Computed values

Task: estimate the RPBE//r²SCAN+rVV10 result for N adsorbed on clean Ru(0001), coverage 11.9 nm⁻² (0.76 nm² cell) (remark: a rebuilt layer, which a real surface needn't reach; r2SCAN+rVV10 missed its lab check on level shifts).
Answer: work function 5.50 eV and change in work function from the unmodified surface 0.71 eV

Task: estimate the rev-vdW-DF2 result for an adlayer of atomic H on Al-terminated NiAl(100) (1.0 nm² cell).
Answer: work function (1.0 per nm²) 4.37 eV, mean Bader charge per adsorbate (1.0 per nm²) -0.72 e, work function (4.0 per nm²) 4.86 eV, mean Bader charge per adsorbate (4.0 per nm²) -0.71 e, work function (6.0 per nm²) 5.22 eV and mean Bader charge per adsorbate (6.0 per nm²) -0.69 e

Task: estimate the rev-vdW-DF2 result for CN/Ni(111) (0.85 nm² cell).
Answer: work function (4.7 per nm²) 5.84 eV, mean Bader charge per adsorbate (4.7 per nm²) -0.77 e, work function (11.8 per nm²) 8.85 eV and mean Bader charge per adsorbate (11.8 per nm²) -0.39 e

Task: estimate the rev-vdW-DF2 result for N/Ti-terminated TiN(100) with an adlayer of C atoms (1.07 nm² cell) (remark: the surface itself rearranges).
Answer: work function (5.6 per nm²) 4.98 eV, mean Bader charge per adsorbate (5.6 per nm²) -0.27 e, work function (9.3 per nm²) 5.39 eV, mean Bader charge per adsorbate (9.3 per nm²) -0.29 e, work function (11.2 per nm²) 4.79 eV and mean Bader charge per adsorbate (11.2 per nm²) -0.39 e

Q: What does r²SCAN+rVV10 give for an Cu adatom on suspended graphene containing a divacancy (DV) (where it lands, in a periodic sheet of 70 atoms)?
A: The work function (on the atom's side) is 4.82 eV.

Task: estimate the RPBE on rescaled r²SCAN geometries result for a freestanding 1.24 nm (100) film of CoSi2 (Fm-3m) (9 atomic layers, both faces Si-terminated, with 7.1 N atoms/nm² adsorbed in an ordered layer on the top face) (remark: this method missed its lab check on elements' work functions).
Answer: work function (mean of the top and bottom faces) 4.84 eV

Task: estimate the PBEsol on rescaled r²SCAN geometries result for an unsupported nanowire of diameter 1.48 nm with its axis along [110], made of CuAl2 (I4/mcm) (102 atoms per repeat, as Al68Cu34) (remark: this method missed its lab check on elements' work functions).
Answer: work function 4.29 eV

Task: estimate the rev-vdW-DF2 result for an adlayer of atomic Br on Si-terminated TaSi2(10-12) (1.53 nm² cell).
Answer: work function (5.2 per nm²) 4.86 eV, mean Bader charge per adsorbate (5.2 per nm²) -0.58 e, work function (6.5 per nm²) 5.16 eV and mean Bader charge per adsorbate (6.5 per nm²) -0.57 e

Q: What does r²SCAN+rVV10 give for O adsorbed on clean Al(111), coverage 29.0 nm⁻² (0.83 nm² cell) (remark: a rebuilt layer, which a real surface needn't reach; this method missed its lab check on level shifts)?
A: The work function is 2.82 eV and the change in work function from the unmodified surface is -1.36 eV.

Q: What does rev-vdW-DF2 give for SiF adsorbed on PtSi(011) with Si termination (axes b < a < c) (1.58 nm² cell) (remark: the surface itself rearranges; at best metastable in rev-vdW-DF2; a forced packing, past saturation)?
A: The work function (12.7 per nm²) is 6.44 eV and the mean Bader charge per adsorbate (12.7 per nm²) is 0.19 e.

Task: estimate the rev-vdW-DF2 result for the N(CH3)2 adlayer on the Sc/Si-terminated ScSi(010) surface (c < a < b) (1.16 nm² cell).
Answer: work function (0.9 per nm²) 3.01 eV, mean Bader charge per adsorbate (0.9 per nm²) -0.77 e, work function (1.7 per nm²) 3.07 eV, mean Bader charge per adsorbate (1.7 per nm²) -0.76 e, work function (2.6 per nm²) 3.11 eV and mean Bader charge per adsorbate (2.6 per nm²) -0.75 e

Task: estimate the rev-vdW-DF2//r²SCAN+rVV10 result for N adsorbed on clean Cu(100), coverage 11.8 nm⁻² (1.01 nm² cell) (remark: r2SCAN+rVV10 missed its lab check on level shifts; the slab may be too thin).
Answer: work function 4.79 eV and change in work function from the unmodified surface 0.03 eV

Task: estimate the r²SCAN+rVV10 result for initially clean RuO2(110) with 7.7 nm⁻² of O replaced, each by 2 Cl (1.18 nm² cell) (remark: a rebuilt layer, which a real surface needn't reach; its electronic state is in doubt).
Answer: work function 6.93 eV and change in work function from the unmodified surface 1.26 eV

Q: What does rev-vdW-DF2 give for an adlayer of AlF on Al/Rh-terminated RhAl(110) (1.01 nm² cell) (remark: the surface itself rearranges; at best metastable in rev-vdW-DF2; lies above a mixture of thinner and denser layers in rev-vdW-DF2)?
A: The work function (12.9 per nm²) is 4.63 eV.

Task: estimate the r²SCAN+rVV10 result for pseudomorphic Os on Cu(110) (1 monolayer) (remark: a stack has a lower form in a 2×2 cell).
Answer: work function 5.51 eV, shortest distance from the first layer to substrate Cu 2.54 Å, Bader charge per atom of the first layer -0.17 e, magnitude of the top layer's Hirshfeld spin moment per atom 0.00 μB and top layer's d-band centre relative to the Fermi level -1.42 eV

Task: estimate the r2SCAN result for a free-standing 0.45 nm diameter [110] nanowire of Nb (Im-3m) (4 atoms per repeat) (remark: this method missed its lab check on elements' work functions; magnetic here, unlike the bulk, perhaps spuriously).
Answer: work function 3.58 eV

Q: What does rev-vdW-DF2 give for PF3 adsorbed on IrSi(011) with Si termination (axes b < a < c) (1.57 nm² cell) (remark: the surface itself rearranges; at best metastable in rev-vdW-DF2; a forced packing, past saturation)?
A: The work function (6.4 per nm²) is 5.49 eV and the mean Bader charge per adsorbate (6.4 per nm²) is 0.03 e.

Task: estimate the rev-vdW-DF2 result for surface-bound CHC on the mixed Hf/N-terminated (100) plane of HfN (1.03 nm² cell) (remark: the program warned about an electronic state).
Answer: work function (1.0 per nm²) 3.30 eV, mean Bader charge per adsorbate (1.0 per nm²) -1.06 e, work function (7.8 per nm²) 3.67 eV and mean Bader charge per adsorbate (7.8 per nm²) -0.66 e

Task: estimate the RPBE//r²SCAN+rVV10 result for Cl adsorbed on clean Pd(110), coverage 14.0 nm⁻² (0.86 nm² cell) (remark: a rebuilt layer, which a real surface needn't reach; its electronic state is in doubt; r2SCAN+rVV10 missed its lab check on level shifts; r2SCAN+rVV10's magnetism here may be an artefact).
Answer: work function 5.91 eV and change in work function from the unmodified surface 1.35 eV

Task: estimate the RPBE on rescaled r²SCAN geometries result for a freestanding 0.95 nm (100) film of Mo (Im-3m) (6 atomic layers) (remark: this method missed its lab check on elements' work functions).
Answer: work function 3.63 eV

Task: estimate the rev-vdW-DF2 result for cod/Ir(111) (1.61 nm² cell, cod: 1,5-cyclooctadiene).
Answer: work function (2.5 per nm²) 4.44 eV, mean Bader charge per adsorbate (2.5 per nm²) -0.19 e, work function (3.1 per nm²) 4.62 eV and mean Bader charge per adsorbate (3.1 per nm²) -0.15 e

Task: estimate the r²SCAN+rVV10 result for pseudomorphic Rh on monolayer h-BN (1 monolayer).
Answer: work function 5.72 eV, shortest distance from the first layer to substrate N 3.44 Å, Bader charge per atom of the first layer 0.00 e, magnitude of the top layer's Hirshfeld spin moment per atom 1.18 μB and top layer's d-band centre relative to the Fermi level -1.99 eV

Q: What does r²SCAN+rVV10 give for pseudomorphic Co on Ru(0001) (3 monolayers)?
A: The work function is 4.43 eV, the shortest distance from the first layer to substrate Ru is 2.56 Å, the Bader charge per atom of the first layer is 0.08 e, the magnitude of the top layer's Hirshfeld spin moment per atom is 2.00 μB and the top layer's d-band centre relative to the Fermi level is -1.83 eV.

Q: What does rev-vdW-DF2 give for an adlayer of atomic H on Mo/N-terminated β-Mo2N(001) (1.08 nm² cell) (remark: at best metastable in rev-vdW-DF2)?
A: The work function (23.1 per nm²) is 5.51 eV and the mean Bader charge per adsorbate (23.1 per nm²) is -0.16 e.